At the r2SCAN level, MnSn2TaO8 in Immm shows a volume of 12 Å³ per atom. According to HSE03, ordered Hf3Zr0.5Ti0.5N in I4/mmm has a density of states within about 0.4 eV of the Fermi level of 0.781 states/eV per atom. According to LDA, HfSn4S4Se6 in P3m1 has a volume of 23 Å³ per atom. At the r2SCAN level, ordered Hg0.8Zn0.2Se0.2Te0.8 in I-4m2 (biaxially strained by -2% in the (001) plane) shows a volume of 32 Å³ per atom. According to PET-OMat-S (machine-learned potential), ScCuHf2N4 in Cmcm has a bulk modulus of 186 GPa. At the optB86b-vdW level, TaWZr2S8 in P3m1 shows a density of states within about 0.4 eV of the Fermi level of 0.360 states/eV per atom. At the LDA+U level, ordered Mg0.5Zn0.5O in P3m1 (+3% [11-20] uniaxial strain, lateral dimensions fixed) shows a mean electron effective mass of 0.27 electron masses. At the PET-OMat-S (machine-learned potential) level, ordered Sn0.4Ge0.6 in R3m shows a bulk modulus of 46 GPa. At the r2SCAN+rVV10 level, AlBNSb in P3m1 (at a pressure of 2 GPa) shows a density of states within about 0.4 eV of the Fermi level of 0.145 states/eV per atom. At the PBEsol+DMFT level, FePd8 in I4/mmm shows a largest lasting moment of a d shell in the paramagnet of 3.087 μB and a largest instantaneous moment of a d shell of 3.185 μB. According to SevenNet-0 (machine-learned potential), BaLu2PdO5 in P4/mbm has a lowest optical phonon at the zone centre (negative if imaginary) of 43.73 cm⁻¹. According to SevenNet-l3i5 (machine-learned potential), Ta3Si5C8 in P3m1 has a lowest optical phonon at the zone centre (negative if imaginary) of 39.83 cm⁻¹.